Calculated properties

Within BLYP, TiCo2Si6 (P-3m1) ((11-20)-plane biaxial strain: -1%) is found to have a calculated bandgap of 0.0 eV.

Hf2Mn2N (Cmmm) was studied in DFT-HSE06 (remark: doubtful), where its V/N equals 16 Å^3/atom.